First-principles data

amorphous In-Ga-Zn oxide (In:Ga:Zn = 3:1:1), O atom (of a hydroxyl; neighbours In at 2.14 Å (which has 6 O), In at 2.17 Å (6 O); H at 0.968 Å; 0.97 Å from the defect) at interstitial H (charge -1; as a hydroxyl; nearest metals In at 2.7 Å, In at 2.8 Å, In at 2.9 Å, Ga at 2.9 Å and Zn at 3.1 Å); r²SCAN ΔSCF (remark: a learned potential made the glass; it may ionize in a larger cell; metals trap two of the electrons, and in HSE06 such forms are almost never as stable as charge +1; includes a lasting rearrangement of the glass; without the cell's charged background, about 0.2 eV higher per unit of positive charge); O 1s chemical shift in binding energy, referenced to the average of all O sites in the defect-free film: 1.25 eV
subsurface interstitial F under the Ir(111) surface, 1.7 F atoms/nm², most stable site 2.15 to 4.3 Å deep; BEEF-vdW on rescaled rev-vdW-DF2 geometries (remark: the same calculation in rev-vdW-DF2 missed its lab check on pure metals); ΔE_abs = E(host + F) + ½ E(H2, gas) − E(host) − E(HF, gas): 6.57 eV; E − E(F on surface): 6.35 eV
a free-standing (111) film of 5 cation layers cut from monoclinic (P21/c) ZrO2, with 6 H2O taken up on each face per 49 Å² cell; r²SCAN+rVV10 (remark: not checked against measurements; some molecules are loosely bound and turn easily; sensitive to the arrangement of H; the k-mesh can miss a band edge); average bulk-based EA of the two surfaces: 2.04 eV
YSi2 [P6/mmm], r2SCAN structure; r²SCAN + SOC + Boltzmann transport with a constant relaxation time (remark: the same calculation in r2SCAN missed its lab check on Hall coefficients for a constant mean free path; the lattice has imaginary phonons at 295 K in one or more functionals; the mean Hall coefficient's sign depends on the scattering that is assumed); weak-field ordinary Hall coefficient at 295 K with the magnetic field along the a axis: -0.774 ×10⁻¹⁰ m³/C; ordinary Hall coefficient R0 in the low-field limit (T = 295 K, H ∥ c, negative for electrons): 0.452 ×10⁻¹⁰ m³/C; orientationally averaged weak-field ordinary Hall coefficient at 295 K: -0.365 ×10⁻¹⁰ m³/C
amorphous InGaZnO4, O atom (bonded to 3 In and 1 Ga at 1.98 to 2.24 Å), defect-free, quenched sample 5; HSE06 on r²SCAN geometries (remark: such values missed their lab check; a learned potential made the glass); C_Q(¹⁷O): 2.19 MHz
gas-phase dissociative electron attachment e⁻ + SiMe3(NEtMe) → SiMe2(NEtMe) + CH3⁻; r²SCAN-D4//ωB97X-D3(BJ) (remark: not checked against measurements); minimum energy thermochemically required for the reaction at 0 K: 3.65 eV
LaZn2Al2 [I4/mmm], r2SCAN structure; HSE06 + Boltzmann transport with a constant mean free path (remark: not checked against measurements); [ρ(B) − ρ(0)]/ρ(0) (orbital, B ⊥ J, mean of three axes, Bλ = 100 T nm): 1.5 %; [ρ(B) − ρ(0)]/ρ(0) (orbital, B ⊥ J, mean of three axes, Bλ = 1000 T nm): 42 %; orbital contribution to the longitudinal magnetoresistance at Bλ = 100 T nm, averaged over x, y and z: 1.0 %; orbital contribution to the longitudinal magnetoresistance at Bλ = 1000 T nm, averaged over x, y and z: 27 %
Si, interstitial As atom, defect charge of -1; r²SCAN (remark: such values missed their lab check; one k-point can split like atoms by about 0.3 eV; the frozen core may make Si's shifts 10 to 20% too large); ΔEB(Si 2p) relative to the perfect crystal (initial state, mean of 3 atoms 4.0 Å from the defect centre): -0.26 eV; ΔEB(Si 2p) relative to the perfect crystal (initial state, mean of 2 atoms 4.7 Å from the defect centre): -0.42 eV; ΔEB(Si 2p) relative to the perfect crystal (initial state, mean of 2 atoms 5.1 Å from the defect centre): -0.33 eV
amorphous SiO2 with 4.1 OH per 100 Å² of surface, reaction O-H* + Ru(EtCp)2 → O-Ru(EtCp)* + EtCpH (Ru(EtCp)2 = bis(ethylcyclopentadienyl)ruthenium) at a full inhibitor layer of benzotriazole (bound by benzotriazole + OH* → C6H4N3* + H2O; 2.1 per nm²), 1.45 nm² slab cell, gas phase at 10 Pa; transition-state theory on HSE06-D3(BJ)//r²SCAN+rVV10 (remark: not checked against measurements; one patch of a glass that a learned potential made; the separated products may be too high; the slab has a lower form; with estimated vibrations); Ea,des of the gaseous product at 250 °C (Arrhenius): 0.99 eV; log10 of the first-order rate constant for desorption of the gaseous product in s⁻¹ at 250 °C: 8.2
bare W(110), tetrakis(dimethylamido)hafnium adsorbed on a full inhibitor layer of isopropanol (bound by iPrOH → C3H7O* + ½ H2; 4.0 per nm²), less one molecule per cell,, 1.48 nm² cell; rev-vdW-DF2//r²SCAN+rVV10 (remark: not checked against measurements); adsorption energy for molecular (undissociated) adsorption, negative if favorable: -0.60 eV
gas-phase ligand-exchange reaction NbF5 + Al(CH3)3 → Nb(CH3)F4 + Al(CH3)2F; ωB97M-V//ωB97X-D3(BJ) (remark: not checked against measurements); enthalpy change from reactants to products at 298 K: -43.3 kJ/mol; Gibbs free energy of reaction at 100 °C and 1 bar: -50.4 kJ/mol; Gibbs free energy of reaction at 200 °C and 1 bar: -52.4 kJ/mol; Gibbs free energy of reaction at 300 °C and 1 bar: -54.5 kJ/mol; Gibbs free energy of reaction at 400 °C and 1 bar: -56.5 kJ/mol
*N2H4 → *NH2NH + *H over Rh(211); harmonic transition-state theory on rev-vdW-DF2 (remark: this method missed its lab check on barriers); 200 °C forward rate constant, log10(k/s⁻¹): 7.5; 300 °C forward rate constant, log10(k/s⁻¹): 8.5; 400 °C forward rate constant, log10(k/s⁻¹): 9.2; 300 °C reverse rate constant per site at unit coverages, log10(k/s⁻¹): 4.5; log10 of the reactive sticking coefficient at 300 °C: 0.0